DFT results

crystal	case	method	remark	result
low-density a-InGaZnO4 (ρ = 5.53 g/cm³)	O atom (neighbours Ga at 1.83 Å (which has 4 O), Zn at 1.88 Å (4 O), Zn at 1.90 Å (5 O)), defect-free quenched configuration #4, spectral broadening 1 eV, measured ZnO peak used as the energy calibration standard	r2SCAN with half a core hole	not checked against measurements; a learned potential made the glass	O K-edge XANES peak height (absolute cross section, peak 1 of 3) 1.35 Mb; oxygen K-edge photoabsorption cross section at peak 2 of 3 0.63 Mb; O K-edge XANES intensity at the top of peak 3 of 3 (as a cross section) 0.55 Mb
amorphous multicomponent oxide with In, Ga and Zn cations in a mole ratio of 3:2:1	mean spectrum of 8 random O atoms, defect-free quenched configuration #1, spectral broadening 1 eV, measured ZnO peak used as the energy calibration standard	r2SCAN with a full core hole	not checked against measurements; a learned potential made the glass	O K-edge XANES peak height (absolute cross section, peak 1 of 2) 0.83 Mb; oxygen K-edge photoabsorption cross section at peak 2 of 2 0.76 Mb
amorphous oxide of In and Ga in the atomic ratio 2:1	O atom (neighbours In at 2.03 Å (which has 5 O), In at 2.07 Å (6 O), In at 2.10 Å (6 O)), defect-free quenched configuration #4, spectral broadening 1 eV, measured ZnO peak used as the energy calibration standard	LAK with a full core hole on r2SCAN geometries	not checked against measurements; a learned potential made the glass	O K-edge XANES peak height (absolute cross section, peak 1 of 3) 1.09 Mb; oxygen K-edge photoabsorption cross section at peak 2 of 3 0.77 Mb; O K-edge XANES intensity at the top of peak 3 of 3 (as a cross section) 0.74 Mb
amorphous Ga-Zn oxide (Ga:Zn = 2:1)	O atom (neighbours Zn at 1.86 Å (which has 4 O), Ga at 1.89 Å (5 O), Ga at 1.92 Å (5 O)), defect-free, quenched sample 5, 1 eV broadening, energy scale calibrated to ZnO's measured peak	r2SCAN with a full core hole	not checked against measurements; a learned potential made the glass	O K-edge XANES peak height (absolute cross section, peak 1 of 3) 1.35 Mb; oxygen K-edge photoabsorption cross section at peak 2 of 3 0.88 Mb; O K-edge XANES intensity at the top of peak 3 of 3 (as a cross section) 0.46 Mb
amorphous multicomponent oxide with In, Ga and Zn cations in a mole ratio of 2:1:3	O atom (neighbours Ga at 1.89 Å (which has 4 O), Zn at 2.07 Å (5 O), Zn at 2.09 Å (4 O), In at 2.20 Å (6 O)), defect-free quenched configuration #5, spectral broadening 1 eV, measured ZnO peak used as the energy calibration standard	r2SCAN with half a core hole	not checked against measurements; a learned potential made the glass	O K-edge XANES peak height (absolute cross section, peak 1 of 2) 1.12 Mb; oxygen K-edge photoabsorption cross section at peak 2 of 2 1.09 Mb
amorphous oxide of Ga and Zn in the atomic ratio 1:1	O atom (neighbours Ga at 1.87 Å (which has 5 O), Zn at 1.94 Å (4 O), Ga at 2.07 Å (5 O), Zn at 2.21 Å (5 O)), defect-free quenched configuration #8, spectral broadening 1 eV, measured ZnO peak used as the energy calibration standard	r2SCAN with a full core hole	not checked against measurements; a learned potential made the glass	O K-edge XANES peak height (absolute cross section, peak 1 of 3) 1.17 Mb; oxygen K-edge photoabsorption cross section at peak 2 of 3 0.70 Mb; O K-edge XANES intensity at the top of peak 3 of 3 (as a cross section) 0.74 Mb
amorphous-phase Ga2O3	O atom (neighbours Ga at 1.75 Å (which has 3 O), Ga at 1.81 Å (4 O); 2.66 Å from the defect) at an O vacancy (charge +2; the missing O was bonded to 3 Ga; nearest metals Ga at 2.4 Å, Ga at 2.5 Å, Ga at 2.7 Å, Ga at 3.1 Å and Ga at 3.7 Å), smeared by 1 eV, energy axis anchored to the peak position measured for ZnO	LAK with a full core hole on r2SCAN geometries	not checked against measurements; a learned potential made the glass; includes a lasting rearrangement of the glass	O K-edge XANES peak height (absolute cross section, peak 1 of 3) 0.49 Mb; oxygen K-edge photoabsorption cross section at peak 2 of 3 0.63 Mb; O K-edge XANES intensity at the top of peak 3 of 3 (as a cross section) 0.95 Mb
amorphous oxide of In and Ga in the atomic ratio 1:5	O atom (neighbours Ga at 1.86 Å (which has 4 O), Ga at 1.90 Å (4 O), Ga at 1.92 Å (4 O); 3.82 Å from the defect) at an O vacancy (charge +2; the missing O was bonded to 1 In and 2 Ga; nearest metals In at 1.9 Å, Ga at 2.0 Å, Ga at 2.6 Å, Ga at 2.7 Å and In at 3.3 Å), smeared by 1 eV, energy axis anchored to the peak position measured for ZnO	r2SCAN with half a core hole	not checked against measurements; a learned potential made the glass; includes a lasting rearrangement of the glass	O K-edge XANES peak height (absolute cross section, peak 1 of 3) 1.46 Mb; oxygen K-edge photoabsorption cross section at peak 2 of 3 1.19 Mb; O K-edge XANES intensity at the top of peak 3 of 3 (as a cross section) 0.35 Mb
amorphous multicomponent oxide with In, Ga and Zn cations in a mole ratio of 1:4:1	O atom (neighbours Ga at 1.91 Å (which has 5 O), Zn at 2.12 Å (4 O), In at 2.12 Å (5 O), In at 2.37 Å (6 O); 2.41 Å from the defect) at an O vacancy (charge +2; the missing O was bonded to 2 Ga and 1 Zn; nearest metals Ga at 1.9 Å, Zn at 2.1 Å, Ga at 2.6 Å, Ga at 3.4 Å and Ga at 3.4 Å), smeared by 1 eV, energy axis anchored to the peak position measured for ZnO	r2SCAN with half a core hole	not checked against measurements; a learned potential made the glass; includes a lasting rearrangement of the glass	O K-edge XANES peak height (absolute cross section, peak 1 of 3) 1.11 Mb; oxygen K-edge photoabsorption cross section at peak 2 of 3 1.01 Mb; O K-edge XANES intensity at the top of peak 3 of 3 (as a cross section) 0.58 Mb
amorphous Ga-Zn oxide (Ga:Zn = 5:1)	O atom (neighbours Ga at 1.84 Å (which has 3 O), Ga at 1.86 Å (4 O), Zn at 1.87 Å (4 O); 2.96 Å from the defect) at an O vacancy (charge 0; the missing O was bonded to 3 Ga; nearest metals Ga at 1.5 Å, Ga at 1.6 Å, Ga at 2.2 Å, Ga at 3.4 Å and Ga at 3.7 Å), 1 eV broadening, energy scale calibrated to ZnO's measured peak	r2SCAN with a full core hole	not checked against measurements; a learned potential made the glass	O K-edge XANES peak height (absolute cross section, peak 1 of 3) 1.24 Mb; oxygen K-edge photoabsorption cross section at peak 2 of 3 1.00 Mb; O K-edge XANES intensity at the top of peak 3 of 3 (as a cross section) 0.38 Mb
amorphous oxide of In and Zn in the atomic ratio 2:1	O atom (neighbours In at 2.13 Å (which has 5 O), In at 2.22 Å (5 O), In at 2.25 Å (5 O), In at 2.31 Å (6 O); 2.76 Å from the defect) at an O vacancy (charge +2; the missing O was bonded to 3 In; nearest metals In at 2.2 Å, In at 2.2 Å, In at 2.8 Å, In at 3.3 Å and In at 3.6 Å), smeared by 1 eV, energy axis anchored to the peak position measured for ZnO	LAK with a full core hole on r2SCAN geometries	not checked against measurements; a learned potential made the glass; includes a lasting rearrangement of the glass	O K-edge XANES peak height (absolute cross section, peak 1 of 3) 1.29 Mb; oxygen K-edge photoabsorption cross section at peak 2 of 3 0.54 Mb; O K-edge XANES intensity at the top of peak 3 of 3 (as a cross section) 0.49 Mb
amorphous multicomponent oxide with In, Ga and Zn cations in a mole ratio of 1:2:1	O atom (neighbours Ga at 1.80 Å (which has 4 O), Zn at 1.90 Å (4 O), Zn at 1.93 Å (4 O)), defect-free quenched configuration #6, spectral broadening 1 eV, measured ZnO peak used as the energy calibration standard	r2SCAN with half a core hole	not checked against measurements; a learned potential made the glass	O K-edge XANES peak height (absolute cross section, peak 1 of 2) 1.30 Mb; oxygen K-edge photoabsorption cross section at peak 2 of 2 1.08 Mb
amorphous oxide of Ga and Zn in the atomic ratio 1:5	O atom (neighbours Ga at 1.83 Å (which has 4 O), Zn at 1.94 Å (4 O), Zn at 1.98 Å (5 O)), defect-free quenched configuration #5, spectral broadening 1 eV, measured ZnO peak used as the energy calibration standard	r2SCAN with half a core hole	not checked against measurements; a learned potential made the glass	O K-edge XANES peak height (absolute cross section, peak 1 of 4) 1.25 Mb; oxygen K-edge photoabsorption cross section at peak 2 of 4 0.53 Mb; O K-edge XANES intensity at the top of peak 3 of 4 (as a cross section) 0.55 Mb; O K-edge absorption cross section at the 4th of 4 peaks 0.44 Mb
amorphous oxide of Ga and Zn in the atomic ratio 1:2	mean spectrum of 8 random O atoms, defect-free quenched configuration #6, spectral broadening 1 eV, measured ZnO peak used as the energy calibration standard	r2SCAN with a full core hole	not checked against measurements; a learned potential made the glass	cross-section at the top of the only O K-edge NEXAFS peak 1.13 Mb
amorphous In-Ga-Zn oxide (In:Ga:Zn = 1:1:2)	O atom (neighbours Ga at 1.85 Å (which has 4 O), Zn at 1.90 Å (4 O), Ga at 1.93 Å (3 O); 3.07 Å from the defect) at an O vacancy (charge 0; the missing O was bonded to 1 Ga and 2 Zn; nearest metals Zn at 1.6 Å, Ga at 1.6 Å, Zn at 2.1 Å, Zn at 3.3 Å and Ga at 3.3 Å), 1 eV broadening, energy scale calibrated to ZnO's measured peak	LAK with a full core hole on r2SCAN geometries	not checked against measurements; a learned potential made the glass; includes a lasting rearrangement of the glass	O K-edge XANES peak height (absolute cross section, peak 1 of 2) 1.10 Mb; oxygen K-edge photoabsorption cross section at peak 2 of 2 0.83 Mb
amorphous oxide of In and Ga in the atomic ratio 1:1	O atom (of a hydroxyl; neighbours In at 2.22 Å (which has 5 O), In at 2.23 Å (5 O), In at 2.23 Å (6 O); H at 1.019 Å; 1.02 Å from the defect) at interstitial H (charge +1; as a hydroxyl; nearest metals Ga at 2.4 Å, In at 2.6 Å, In at 2.6 Å, In at 2.7 Å and In at 2.9 Å), smeared by 1 eV, energy axis anchored to the peak position measured for ZnO	r2SCAN with a full core hole	not checked against measurements; a learned potential made the glass	O K-edge XANES peak height (absolute cross section, peak 1 of 3) 0.88 Mb; oxygen K-edge photoabsorption cross section at peak 2 of 3 1.20 Mb; O K-edge XANES intensity at the top of peak 3 of 3 (as a cross section) 0.42 Mb
amorphous-phase In2O3	O atom (neighbours In at 2.08 Å (which has 5 O), In at 2.16 Å (5 O), In at 2.23 Å (5 O), In at 2.24 Å (4 O); 2.61 Å from the defect) at an O vacancy (charge 0; the missing O was bonded to 4 In; nearest metals In at 1.7 Å, In at 2.0 Å, In at 2.3 Å, In at 2.7 Å and In at 3.4 Å), smeared by 1 eV, energy axis anchored to the peak position measured for ZnO	r2SCAN with half a core hole	not checked against measurements; a learned potential made the glass	O K-edge XANES peak height (absolute cross section, peak 1 of 3) 1.33 Mb; oxygen K-edge photoabsorption cross section at peak 2 of 3 0.85 Mb; O K-edge XANES intensity at the top of peak 3 of 3 (as a cross section) 0.47 Mb
amorphous oxide of In and Zn in the atomic ratio 5:1	O atom (neighbours In at 2.07 Å (which has 5 O), In at 2.07 Å (5 O), In at 2.14 Å (5 O)), defect-free quenched configuration #2, spectral broadening 1 eV, measured ZnO peak used as the energy calibration standard	r2SCAN with a full core hole	not checked against measurements; a learned potential made the glass	O K-edge XANES peak height (absolute cross section, peak 1 of 3) 1.05 Mb; oxygen K-edge photoabsorption cross section at peak 2 of 3 0.82 Mb; O K-edge XANES intensity at the top of peak 3 of 3 (as a cross section) 0.44 Mb